{"formula": "α-quartz GeO₂", "sg": "P3₁21", "case": "Hf_Ge", "xc": "r²SCAN", "remark": "this charge state isn't settled", "minimum Hf–O interatomic distance in charge state +3 [Å]": 1.89, "hafnium displacement from the lattice site in the +3 charge state [Å]": 1.31, "minimum Hf–O interatomic distance in charge state +1 [Å]": 1.90, "hafnium displacement from the lattice site in the +1 charge state [Å]": 0.77, "minimum Hf–O interatomic distance in charge state 0 [Å]": 1.94, "hafnium displacement from the lattice site in the 0 charge state [Å]": 0.12}
{"formula": "wurtzite AlN", "sg": "P6₃mc", "case": "N_Al, charge -2, spin 1, about Cs symmetry, nucleus: Al with 4 N at 1.88 to 1.90 Å, 5.41 Å from the atom with the most spin, mean of 2 alike", "xc": "r2SCAN on HSE06 geometries", "spin density integrated over the atom's Voronoi cell [electrons]": 0.003}
{"formula": "monoclinic HfO₂", "case": "Tiᵢ, charge-state-specific ground-state geometry", "xc": "DD-r2SCAN", "remark": "not checked against measurements", "trace of the relaxation volume tensor for q = +4, E_F at the VBM [Å^3]": 11.0, "relaxation volume for q = +4, E_F at the CBM [Å^3]": 16.0, "slope of defect formation energy vs. (001) biaxial tensile strain, charge state +4, Fermi level at VBM [meV/%]": -183, "first derivative of the defect formation energy with respect to tensile strain, [100] uniaxial stress, q = +4, Fermi level pinned at the top of the valence band [meV/%]": 27}
{"formula": "CH₃CHCH₂ on Rh(211)", "xc": "r2SCAN+rVV10//rev-vdW-DF2", "remark": "the same calculation in rev-vdW-DF2 missed its lab check; the slab's lower magnetic state isn't used", "adsorption energy, with more negative values meaning stronger binding [eV]": -1.95, "ΔE_f [CH₄(g)/H₂(g) reference] [eV]": 1.21}
{"formula": "SiH₂I₂ on F-terminated wurtzite ZnO(101̄0), 11.9 F per nm²", "case": "coverage 0.75 per nm², reacted: split into SiH2FI (with F from the surface, unbound) and I (on Zn), 1 I-Si bond opened", "xc": "RPBE-D3//r2SCAN+rVV10", "remark": "not checked against measurements; the surface is metastable, as it has a lower form; other products may be lower", "reaction energy for chemisorption from the gas, with reaction at the surface (negative = exothermic) [eV]": -1.56}
{"formula": "Ruddlesden-Popper Sr2TiO4 with 1 Hf for Ti in 4 formula units", "case": "stress-free, space group P4/m, the ideal Ruddlesden-Popper cell's axes a ≤ b", "xc": "r2SCAN+rVV10", "remark": "this method missed its lab check", "soft TO mode frequency for E ∥ a [cm⁻¹]": 116, "polar soft-mode frequency ω_SM along b [cm⁻¹]": 116, "frequency of the soft mode polarized along c [cm⁻¹]": 214, "relative contribution of the soft mode to the lattice dielectric constant along a": 0.65, "soft-mode fraction of the ionic dielectric constant along b": 0.65, "proportion of the ionic dielectric response along c arising from the soft phonon": 0.14}
{"formula": "Si vacancy on Si-terminated fluorite NiSi2(111)", "case": "ideal surface with the energetically preferred termination", "xc": "r²SCAN", "remark": "not checked against measurements; which defect holds an off-stoichiometry is unsure; this ideal face wouldn't be stable in equilibrium", "ΔE_f^eff vs. stoichiometric bulk at 300 °C [eV]": 0.94}
{"formula": "SiMeCl3 adsorbed on Si(100)-(2×1), with one Cl on each dimer atom", "case": "coverage 0.85 per nm², intact", "xc": "rev-vdW-DF2//r2SCAN+rVV10", "remark": "not checked against measurements", "E_ad (negative values indicate attraction to the surface) [eV]": -0.28}
{"formula": "Sb-substituted polar orthorhombic ZrO₂ with Sb on 18.8% of cation sites and 4.69% of the O sites vacant to compensate it", "case": "fully relaxed (zero stress), one Zr₂₆Sb₆O₆₁ SQS realization, single ferroelectric domain, Voigt axes 1 ∥ long lattice vector and 3 ∥ P counted from fluorite", "xc": "HSE06", "remark": "not checked against measurements", "elastic stiffness constant C11 [GPa]": 221, "elastic stiffness constant C22 [GPa]": 260, "elastic stiffness constant C33 [GPa]": 282, "elastic stiffness constant C23 [GPa]": 80, "elastic stiffness constant C13 [GPa]": 49, "elastic stiffness constant C12 [GPa]": 71}
{"formula": "InGaZnO₄ with an amorphous structure", "case": "In atom (with a share of the trapped electrons; neighbours O at 2.21, 2.25, 2.26 and 2.28 Å; nearest metal In at 2.83 Å; 1.59 Å from the defect) at an O vacancy holding one H (charge -1; as H on metal; the missing O was bonded to 3 In and 1 Ga; nearest metals In at 1.6 Å, In at 1.8 Å, In at 2.2 Å, Zn at 3.5 Å and Ga at 3.6 Å)", "xc": "r²SCAN", "remark": "such values missed their lab check, which had only other elements; a learned potential made the glass; metals trap two of the electrons, and in HSE06 such forms are almost never as stable as charge +1", "¹¹⁵In nuclear quadrupole coupling constant (C_Q) [MHz]": -202, "quadrupolar asymmetry parameter η_Q": 0.47}
{"formula": "gaseous LaBr", "case": "name: lanthanum monobromide", "xc": "ωB97M-V//ωB97X-D3(BJ)", "La 5d contribution to the orbital occupied by the extra electron at the optimized anion geometry [%]": 80, "La 6s contribution to the orbital occupied by the extra electron at the optimized anion geometry [%]": 11, "added-electron orbital character not attributable to occupied free-atom shells (geometry-optimized anion) [%]": 8, "r.m.s. radius of the attached electron's orbital in the geometry-optimised anion [Å]": 2.0}
{"formula": "beta-Si3N4", "sg": "P63/m", "case": "Zn on Si's site, charge -1, spin 1/2, about Cs symmetry, nucleus: Zn with 4 N at 1.91 to 1.99 Å, part of the defect, 1.99 Å from the atom with the most spin", "xc": "HSE06", "remark": "the isotropic part lacks core polarization", "⁶⁷Zn Fermi contact parameter a [MHz]": -12.8, "⁶⁷Zn anisotropic hyperfine constant b (A∥ = a + 2b) [MHz]": -1.83}
{"formula": "aluminum on the indium site with added hydrogen near the interface of a-Al₂O₃ on a-In₃GaZn₂O₈", "case": "a-Al₂O₃ side of interface 1, d = 0.1 Å", "xc": "HSE06", "remark": "one site in one model; its depth differs with its charge", "total spin moment in charge state +3 [μ_B]": 0.00}
{"formula": "gaseous RhCl(CO)3⁺", "case": "doublet, cation of: tricarbonylchlororhodium", "xc": "ωB97X-D3(BJ)", "Hirshfeld α − β electron population per carbonyl ligand": 0.01}
{"formula": "otherwise H-saturated Ge(001)(2×1)", "case": "reaction Si3H8(g) → Si2H5* + SiH3* (dissociative adsorption) at the two atoms of one dimer (bare Ge and bare Ge), 2.56 nm² supercell", "xc": "r2SCAN+rVV10", "remark": "not checked against measurements", "adsorption energy prior to reaction, negative for binding [eV]": -0.52, "ΔE_rxn from the separated reactants to the product, at the most favourable site found [eV]": -2.23}
{"formula": "gaseous Ru(OMe)3⁻", "case": "triplet, anion of: trimethoxoruthenium", "xc": "B2GP-PLYP-D3(BJ)//ωB97X-D3(BJ)", "remark": "a ground state's spin is unsure", "S–T gap E_singlet − E_triplet (without ZPVE) [eV]": 0.04, "E_el(quintet) − E_el(triplet) [eV]": 0.26}